DFT results

Formula, System, Theory, Remark, Result
4H-SiC substrate with its polar faces covered by nitrided SiO2, "O vacancy (charge 0; 3.9 Å into the amorphous SiO2 from the interface at the Si face (0001) of 4H-SiC; nearest its centre are Si at 1.5 Å, Si at 1.6 Å and O at 2.5 Å) in a stack", PBEsol on HSE06 geometries, atoms' shifts narrowly missed their lab check; one small model of the interface, defect-induced initial-state Si 2p core-level shift for one atom 3.9 Å from the defect center -0.01 eV; mean initial-state Si 2p core-level shift (CLS) in binding energy due to the defect for 2 atoms at 4.1 Å from its centre 0.01 eV
SiO2-covered Si(111) (model #2), "Si dangling bond (backed by three Si, a centre of the Pb family) (charge 0; spin moment 1 μB; 1.6 Å into the Si from the interface; nearest its centre are Si at 0.0 Å, Si at 2.3 Å and Si at 2.3 Å) in a stack", PBEsol on HSE06 geometries, atoms' shifts narrowly missed their lab check; one small model of the interface, defect-induced initial-state Si 2p core-level shift for one atom 0.0 Å from the defect center 0.16 eV; mean initial-state Si 2p core-level shift (CLS) in binding energy due to the defect for 3 atoms at 2.3 Å from its centre 0.03 eV; mean initial-state Si 2p core-level shift (CLS) in binding energy due to the defect for 4 atoms at 3.7 Å from its centre 0.01 eV; defect-induced initial-state O 1s core-level shift for one atom 3.7 Å from the defect center 0.00 eV; defect-induced initial-state O 1s core-level shift for one atom 3.8 Å from the defect center 0.00 eV; mean initial-state Si 2p core-level shift (CLS) in binding energy due to the defect for 2 atoms at 3.8 Å from its centre 0.01 eV